Calculations on InGa3BP5 in R3m, rhombohedral (-2.25% biaxial strain parallel to (11-20), zero out-of-plane strain) with r²SCAN yield a strain energy of 14.97 meV atom⁻¹ and an avg. in-plane stress (+ = tension) of -5.654 GPa.
With GGA-PBEsol, we obtain for B2 cesium bromide (-2.4% biaxial strain parallel to (110), zero out-of-plane strain) a strain energy of 6.038 meV atom⁻¹ and an avg. in-plane stress (+ = tension) of -1.086 GPa.
With PET-OMat-S (machine-learned potential), we obtain for CoNiFe6 in Cmmm (+2.25% shear strain between [010] and [100]) a strain energy of 2.106 meV atom⁻¹ and a tangential stress of 2.599 GPa.
With r²SCAN, we obtain for Ca3GeO in Imma, orthorhombic ([100] axis strained uniaxially by +2%) a strain energy of 3.181 meV atom⁻¹ and a stress along the uniaxial loading direction (positive for tension) of 2.414 GPa.
With r²SCAN, we obtain for 2H delafossite copper aluminum oxide ((10-10) biaxial strain, ε = +0.5%) a strain energy of 0.677 meV atom⁻¹ and an avg. in-plane stress (+ = tension) of 2.496 GPa.
With Tersoff (force field), we obtain for ordered Ge0.75Si0.25 in P21/m, monoclinic ((001) biaxial strain, ε = -1%) a strain energy of 2.587 meV atom⁻¹ and an avg. in-plane stress (+ = tension) of -1.893 GPa.
With optB88-vdW, we obtain for ordered CrS1.5Se0.5 in P3m1, trigonal ((0001) biaxial strain, ε = +0.5%) a strain energy of 0.617 meV atom⁻¹ and an avg. in-plane stress (+ = tension) of 1.140 GPa.
With optPBE-vdW, we obtain for C12H4I4O2S4 in P-1, triclinic ((100) biaxial strain, ε = +1%) a strain energy of 0.094 meV atom⁻¹ and an avg. in-plane stress (+ = tension) of 0.167 GPa.
Calculations on A15 trimolybdenum silicide in Pm-3n, cubic ([001] axis strained uniaxially by -1.5%) with r²SCAN yield a strain energy of 4.760 meV atom⁻¹ and a stress along the uniaxial loading direction (positive for tension) of -6.919 GPa.
With HISS, we obtain for Ti3Pd2PtIn3 in P-62m, hexagonal ([0001] axis strained uniaxially by +1.2%) (remark: doubtful) a strain energy of 0.762 meV atom⁻¹ and a stress along the uniaxial loading direction (positive for tension) of 1.270 GPa.
With r²SCAN+D3(BJ), we obtain for alpha-oxygen in C2/m, monoclinic (+2% axial strain along [010] at fixed cross-section) (remark: doubtful: a control may not isolate what it is meant to, or may not be quite as described) a strain energy of 1.344 meV atom⁻¹ and a stress along the uniaxial loading direction (positive for tension) of 0.041 GPa.
Calculations on Sc5InN6 in P4/mmm, tetragonal ((001) biaxial strain, ε = -3%) with r²SCAN yield a strain energy of 32.78 meV atom⁻¹ and an avg. in-plane stress (+ = tension) of -15.82 GPa.
With PET-OMAD-S+D3(BJ) (machine-learned potential), we obtain for Ca2PbCl6 in P-31m (+1.5% biaxial strain in the (0001) plane, other dimensions held) a strain energy of 2.288 meV atom⁻¹ and an avg. in-plane stress (+ = tension) of 0.884 GPa.
Calculations on CaMg5As4 in P-3m1, trigonal ((0001) biaxial strain, ε = -1%) with PET-MAD-S 1.6 (machine-learned potential) yield a strain energy of 1.933 meV atom⁻¹ and an avg. in-plane stress (+ = tension) of -1.418 GPa.
Calculations on LaPdCuLi in R3m, rhombohedral (applied [11-20]–[1-100] shear of +1.2%) with PET-OMat-S (machine-learned potential) yield a strain energy of 0.247 meV atom⁻¹ and a tangential stress of 0.318 GPa.
Calculations on ordered Hg0.2Zn0.8S0.4Te0.6 in R3m, rhombohedral (+1% biaxial strain parallel to (0001), zero out-of-plane strain) with GGA-PBEsol yield a strain energy of 1.638 meV atom⁻¹ and an avg. in-plane stress (+ = tension) of 1.150 GPa.
Calculations on Co2Pt in Cmcm, orthorhombic ([100] axis strained uniaxially by -1.2%) with GGA-PBEsol yield a strain energy of 1.395 meV atom⁻¹ and a stress along the uniaxial loading direction (positive for tension) of -2.840 GPa.
Calculations on Ni2PtAl3 in P3m1 (+1% biaxial strain in the (10-10) plane, other dimensions held) with EAM (force field) yield a strain energy of 2.126 meV atom⁻¹ and an avg. in-plane stress (+ = tension) of 2.353 GPa.
With PET-OMat-S (machine-learned potential), we obtain for K2TaAlO6 in Fm-3m, cubic ([001] axis strained uniaxially by -1.5%) a strain energy of 1.910 meV atom⁻¹ and a stress along the uniaxial loading direction (positive for tension) of -3.377 GPa.
Calculations on Fe5Co2Ni5 in C2/m, monoclinic (applied [010]–[001] shear of +1.12%) with EAM (force field) yield a strain energy of 0.446 meV atom⁻¹ and a tangential stress of 1.131 GPa.
With PET-OMat-S (machine-learned potential), we obtain for TiNi2Ga in P4/mmm, tetragonal ((001) biaxial strain, ε = -0.8%) a strain energy of 0.700 meV atom⁻¹ and an avg. in-plane stress (+ = tension) of -1.073 GPa.
Calculations on Au2ZnSiSe4 in Pmn21, orthorhombic (-3% axial strain along [001] at fixed cross-section) with MACE-MPA-0+D3(BJ) (machine-learned potential) yield a strain energy of 4.882 meV atom⁻¹ and a stress along the uniaxial loading direction (positive for tension) of -2.412 GPa.
Calculations on RuFeP4 in P2/m (+2% biaxial strain in the (001) plane) with rMS-RPBEl yield a strain energy of 14.99 meV atom⁻¹ and an avg. in-plane stress (+ = tension) of 8.706 GPa.
Calculations on Sr3BiO6 in R-3 (+0.5% uniaxial strain along [0001]) with DFT-LDA yield a strain energy of 0.065 meV atom⁻¹ and a stress along the uniaxial loading direction (positive for tension) of 0.418 GPa.